formula; symmetry; case; theory; remark; result
C₅Ge₃Si₄Sn₄; P1, triclinic; substitutional Fe on the Si site (Fe_{Si}) (site 2 of 4), 1/8 substitution; DFT-PBEsol; doubtful; total magnetization of the cell 1.469 μ_B
BaF₆V; R3̄m, rhombohedral; substitutional In on the vanadium site (In_{V}), 25% In doping; SOGGA; -; "total magnetization of the cell 2 μ_B; max. atomic spin moment ms 0.659 μ_B"
CaGe₂O₇Ti; C2, monoclinic; substitutional P on the O site (P_{O}) (site 2 of 4), 1/21 substitution; TM; -; "total magnetization of the cell 1.001 μ_B; max. atomic spin moment ms 0.318 μ_B"
NpOSe; P4/nmm, tetragonal; substitutional S on the Se site (S_{Se}), 1/8 substitution; HISS; -; "total magnetization of the cell 24.12 μ_B; max. atomic spin moment ms 2.872 μ_B"